{"compound": "monoclinic Ni2Al5", "space_group": "#15", "method": "r2SCAN", "bulk modulus K [GPa]": 120}
{"compound": "rhombohedral Hf2Ta5W6", "space_group": "#166", "method": "r2SCAN", "bulk modulus K [GPa]": 230}